BaRaCaSO6 [F-43m] by GGA-PBEsol -> mean electron mass 0.48 m_e
Cd2HgBe2Se5 [R3m] by r²SCAN -> mean electron mass 0.12 m_e
Sr3InPO3 [P63/mmc] by r2SCAN+D4 -> mean electron mass 0.17 m_e
ordered Cd0.5Hg0.25Zn0.25Se [Pmm2] by r²SCAN -> mean electron mass 0.07 m_e
ordered CdSiP1.5As0.5 [C2] by r2SCAN+D3(BJ)-ATM -> mean electron mass 0.34 m_e
CaCP2 [R-3m] by LDA (remark: doubtful) -> mean electron mass 0.19 m_e
Ga3PAsSb [Cm] by r²SCAN -> mean electron mass 0.06 m_e
Sr2SeS2 [C2/m] by rMGGAC -> mean electron mass 0.42 m_e
ordered Cs0.5K0.5Br [R-3m] by BLYP+D3 -> mean electron mass 0.38 m_e
ordered Mg0.5Hg0.5SnAsP [C2] by HSEsol -> mean electron mass 0.07 m_e
InWN3 [P21/m] by GGA-PBEsol (remark: doubtful) -> mean electron mass 0.93 m_e
HfSi2GeO8 [Cmm2] by vdW-DF-cx -> mean electron mass 0.46 m_e
Ba2TlSbO6 [I4/m] by GGA-PBEsol -> mean electron mass 0.36 m_e
YGaSe3 [R3m] by HLE16 -> mean electron mass 0.22 m_e
LiLuPdSn [F-43m] by LDA -> mean electron mass 0.54 m_e
B7P2As3Sb2 [R3m] by GGA-PBEsol (remark: doubtful: the gap is so narrow that the bands may be inverted) -> mean electron mass 0.33 m_e